First-principles data

gas-phase reaction SiF3(NMe2) → SiHF3 + MeN=CH2; ωB97M-V//PBE0-D3(BJ) (remark: not checked against measurements); ΔH‡_298K for a single step 326.1 kJ/mol; Gibbs free energy of activation at 298 K and 1 bar (one step) 326 kJ/mol; Gibbs free energy of activation at 500 K and 1 bar (one step) 327 kJ/mol; Gibbs free energy of activation at 700 K and 1 bar (one step) 328 kJ/mol
amorphous mixed oxide of indium, gallium and zinc in the atomic proportions 3:1:1, Zn atom (bonded to 4 O at 1.92 to 2.03 Å), defect-free, quenched sample 3; HSE06 on r2SCAN geometries (remark: such values missed their lab check; a learned potential made the glass; the sign means little, as η is near 1); zinc-67 quadrupolar coupling C_Q -12.2 MHz
amorphous SiO2 film surface with an areal OH density of 4.1/nm², reaction MoF6 → MoF5* + F* at a full inhibitor layer of bis(dimethylamino)dimethylsilane (bound by SiMe2(NMe2)2 + H* → SiC4H12N* + C2H7N; 2.1 per nm²), 1.45 nm² cell; optB88-vdW//r2SCAN+rVV10 (remark: not checked against measurements; a product has no bond to the surface, and might desorb; one patch of a glass that a learned potential made; the slab has a lower form); reaction energy before product desorption, relative to the separated reactants -0.88 eV
CH2ICHO/Ru(0001) adsorption system; r2SCAN+rVV10//rev-vdW-DF2 (remark: the same calculation in rev-vdW-DF2 missed its lab check on binding energies; some starts fell apart, so it may be short-lived); Gibbs adsorption energy within the harmonic approximation at 200 °C and 10 Pa -1.07 eV; Gibbs adsorption energy within the harmonic approximation at 300 °C and 10 Pa -0.78 eV; Gibbs adsorption energy within the harmonic approximation at 400 °C and 10 Pa -0.50 eV
MnP-type RhSi(011) (axes b < a < c), Si-terminated, with an atomic F adlayer, 1.58 nm² cell; RPBE//rev-vdW-DF2 (remark: not checked against measurements); integral formation energy per adsorbate at 0.6 nm⁻², referred to gaseous F2 -4.10 eV; integral formation energy per adsorbate at 2.5 nm⁻², referred to gaseous F2 -4.08 eV; integral formation energy per adsorbate at 5.1 nm⁻², referred to gaseous F2 -4.00 eV
amorphous InGaZnO4 (a-InGaZnO4), O atom (bonded to 1 In and 2 Zn at 1.92 to 2.04 Å), defect-free, quenched sample 7; r²SCAN (remark: such values missed their lab check; a learned potential made the glass); ¹⁷O quadrupole coupling constant (C_Q) 5.78 MHz; electric field gradient asymmetry parameter 0.69
elementary step Zn(C2H5)2F* + * → Zn(C2H5)F* + C2H5* on W(110); RPBE//rev-vdW-DF2 (remark: an adsorbate has partly split); reaction barrier measured from the adsorbed reactant 0.01 eV
monoclinic ZrO2, interstitial Mn, in the lowest form on its migration path; GGA-PBEsol (remark: a rival form or path lies close; the supercell may bias an open shell's anisotropy; not checked against measurements); algebraically smallest eigenvalue of Pij, the elastic dipole tensor, in the +3 charge state with EF at the valence-band edge (positive if the crystal expands) -0.5 eV; elastic dipole tensor, middle principal component, q = +3, EF at VBM, positive if the defect expands the lattice 9.4 eV; largest principal elastic dipole component, q = +3, Fermi level referenced to and set at the VBM (positive sign for lattice dilation) 16.8 eV